Formula & Case & Theory & Remark & Result \\
\hline
cyclo[CH$_2$CHCHCHCHCHCHCH] adsorbate on the Al/Cu-terminated (001) surface of CuAl in its η2 phase (axis setting b < c < a) & - & rev-vdW-DF2 & this method missed its lab check & formation energy (against CH4(g) and H2(g)) 7.98 eV \\
Pt(CH3)(CO)2 adsorbed on Pt(111) & - & RPBE//rev-vdW-DF2 & the same calculation in rev-vdW-DF2 missed its lab check; a ligand is bound by another atom than usual & formation energy (against Pt(s), CH4(g), H2O(g) and H2(g)) 4.24 eV \\
substitutional nitrogen (N_O) near the interface in an amorphous SiO$_2$-on-InGaZnO$_4$ stack, both layers amorphous & 6.5 Å into the amorphous InGaZnO4 from interface 1, at a site bonded to 1 Ga + 1 In + 1 Zn, Fermi level at the VBM of amorphous InGaZnO4, against N2 molecules and O2 molecules & r²SCAN & one site in one model; includes a wider rearrangement of the stack; a lower state of another sort isn't counted; not converged with the cell's size; an unsure charge correction; not checked against measurements & formation energy (charge +5) -1.68 eV \\
MeCp adsorbed on Al-terminated D023-ZrAl3(110) & - & rev-vdW-DF2 & this method missed its lab check & formation energy (against CH4(g) and H2(g)) 5.29 eV \\
hydrogen interstitial (H_i) in a-In-Ga-Mg-O with In:Ga:Mg = 1:1:1 & mean over sites, Fermi level at the conduction band minimum, against ½H2 & HSE06 (relaxed in HSE06) & a learned potential made the glass; not checked against measurements & formation energy (charge +1) -0.22 eV; formation energy (charge -1, counting only the hydride at -1) 0.77 eV \\
interstitial Si near the interface of Si4O5N2 on Si(001) & 1.6 Å into the Si from interface 1, bonded to 5 Si at charge +2, bonded to 4 Si at charge -1, Fermi level at the VBM of Si, against Si & HSE06 & one site in one model; the defect moves or rebonds away from this site; not checked against measurements & formation energy (charge +1) 2.88 eV; formation energy (charge 0) 3.23 eV; formation energy (charge -1) 4.66 eV \\
Ir(cod)Cp adsorbed on Ir(211) precovered with 7.7 O per nm² & 1.82 nm² cell, cod: 1,5-cyclooctadiene & r²SCAN+rVV10//rev-vdW-DF2 & the same calculation in rev-vdW-DF2 missed its lab check on clean surfaces & formation energy (against Ir(cod)Cp(g)) -2.35 eV \\
CHCHCCHCHCHCCH* on Rh(100) & - & RPBE//rev-vdW-DF2 & the same calculation in rev-vdW-DF2 missed its lab check & formation energy (against CH4(g) and H2(g)) 9.16 eV \\
interstitial Si near the interface of SiO2 on Si3N4 & 6.6 Å into the amorphous Si3N4 from interface 2, bonded to 4 N at charge +4, bonded to 1 H + 2 N + 1 Si at charge -2, Fermi level at the VBM of amorphous Si3N4, against Si & HISS & one site in one model; its rebonding leaves an atom further out short of a bond; the defect moves or rebonds away from this site; not converged with the cell's size; not checked against measurements & formation energy (charge +2) -4.79 eV; formation energy (charge +1) -2.17 eV \\
F interstitial in amorphous In-Ga-O (In:Ga = 1:5) & at a site where it rests at charge -1 as a fluoride ion, with F bonded to Ga at 1.83 Å, In at 2.15 Å, Fermi level at the conduction band minimum, against ½F2 & HSE06 (relaxed in HSE06) & a learned potential made the glass; not checked against measurements; one site in one model & formation energy (charge -1) -3.27 eV \\
CHC(C)NH(ads) on CoSi$_2$(110) with Co/Si termination & - & rev-vdW-DF2 & this method missed its lab check & formation energy (against CH4(g), NH3(g) and H2(g)) 3.65 eV \\
oxygen vacancy (V_O) close to the interface between amorphous La$_2$O$_3$ and amorphous SiO$_2$ & 1.8 Å into the amorphous La2O3 from interface 1, at a site bonded to 4 La, Fermi level at the VBM of amorphous La2O3, against O2 molecules & HISS & one site in one model; a nearby site is lower; a lower state of another sort isn't counted; not checked against measurements & formation energy (charge +1) 1.96 eV \\
chlorine interstitial (Cl_i) in a-In-Ga-Zn-O with In:Ga:Zn = 3:2:1 & at a site where it rests at charge -1 as a chloride ion, with Cl bonded to In at 2.48 Å, In at 2.60 Å, In at 2.77 Å, Fermi level at the conduction band minimum, against ½Cl2 & DD-PBE0 & a learned potential made the glass; not checked against measurements; one site in one model & formation energy (charge -1) -0.89 eV \\
interstitial C near the interface of SiO2 on the polar faces of 4H-SiC (model 3) & 0.6 Å into the amorphous SiO2 from interface 2, the C face, (000-1), of 4H-SiC against SiO2, bonded to 1 C + 1 O at charge +2, bonded to 1 C + 1 H + 2 Si at charge -2, Fermi level at the VBM of 4H-SiC, against graphite & HISS & one site in one model; includes a wider rearrangement of the stack; not converged with the cell's size; not checked against measurements & formation energy (charge +2) 1.56 eV \\
nitrogen adatom on N(CH$_3$)$_2$-precovered molybdenum (110) (4.5 × 10¹⁴ N(CH$_3$)$_2$ per cm²) & 1.12 nm² cell & optB88-vdW//rev-vdW-DF2 & the same calculation in rev-vdW-DF2 missed its lab check on clean surfaces & formation energy (against NH3(g) and H2(g)) -1.00 eV; change in adsorption energy from the clean surface (positive if weaker) 0.01 eV \\
Ni on Si's site near the interface of pseudomorphic Si0.75Ge0.25 on Si(001) & 1.9 Å into the Si from interface 1, at a site bonded to 4 Si, Fermi level at the VBM of Si0.75Ge0.25, against fcc Ni and Si & r²SCAN & one site in one model; not checked against measurements & formation energy (charge +2) 2.11 eV; formation energy (charge +1) 1.82 eV; formation energy (charge 0) 1.66 eV; formation energy (charge -1) 1.92 eV; formation energy (charge -2) 2.53 eV \\